Simulation summary

According to r2SCAN+rVV10, the reaction N-H* + SiH3(NiPr2) → N-SiH3* + HNiPr2 (first ligand exchange) on α-cristobalite SiO2(101) surface with 4.9 NH2/nm² (1.63 nm² surface cell) (remark: this method missed its lab check on barriers; the surface is metastable, as it has a lower form) has an activation barrier (from the adsorbed state) of 1.29 eV, a transition-state energy (relative to the separated reactants) of 0.63 eV, a reverse barrier (from the adsorbed products) of 1.21 eV and an overall barrier (largest rise from any state to a later one, desorption included) of 1.29 eV. At the r2SCAN+rVV10 level, the etch step (*Si)(*SiH)2SiF + H2O(g) → (*SiH)2SiF(OH) + *SiH (H2O breaking the Si-Si back bond) on H-Si(110) surface with each top Si atom singly terminated (1.25 nm² supercell) (remark: this method missed its lab check on barriers; a higher saddle may lie on the way) shows an activation barrier (from the adsorbed state) of 1.27 eV, a transition-state energy (relative to the separated reactants) of 1.03 eV and a reverse barrier of 1.62 eV. According to rev-vdW-DF2//r2SCAN+rVV10, the reaction Ge-H* + SiHCl3 → Ge-SiHCl2* + HCl on Si0.5Ge0.5(100)-(2×1), with one H on each dimer atom (1.22 nm² cell) (remark: r2SCAN+rVV10 missed its lab check on barriers; one random arrangement of the alloy; other bonds change too) has an activation barrier (from the adsorbed state) of 1.60 eV and a transition-state energy (relative to the separated reactants) of 1.30 eV. According to HSE06-D3(BJ)//r2SCAN+rVV10, the reaction N-H* + Mo(NtBu)2(NMe2)2 → N-Mo(NtBu)2(NMe2)* + HNMe2 (first ligand exchange) on β-Si3N4(0001), surface coverage 6.0 NH2 nm⁻² and 6.0 NH nm⁻² (surface cell area 1.50 nm²) (remark: r2SCAN+rVV10 missed its lab check on barriers) has an activation barrier (from the adsorbed state) of 0.89 eV, a transition-state energy (relative to the separated reactants) of 0.04 eV and a reverse barrier (from the adsorbed products) of 0.61 eV.